the aqueous conversion of [Cu(C2H3O2)3(H2O)2]⁻ (square pyramidal, doublet, ligand bound by 3 carboxyl O) to [Cu(C2H3O2)3]⁻ (square planar, doublet, ligand bound by 4 carboxyl O) (balanced by liquid water; ligand, in any protonation state: acetate) was studied in r2SCAN-D4/SMD//B3LYP-D4 with no outer waters (remark: not checked against measurements), where its standard Gibbs energy change at 25 °C equals 0.5 kJ/mol.
Within ωB97M-V/SMD//B3LYP-D4 with no outer waters, the aqueous conversion of [Mg(C5H7O2)(OH)(H2O)3] (octahedral, singlet, ligand bound by 2 carbonyl O) to [Mg(C5H7O2)(OH)(H2O)2] (trigonal bipyramidal, singlet, ligand bound by 2 carbonyl O) (balanced by liquid water; ligand, in any protonation state: acetylacetonate) (remark: not checked against measurements) is found to have a standard Gibbs energy change at 25 °C of 1.7 kJ/mol.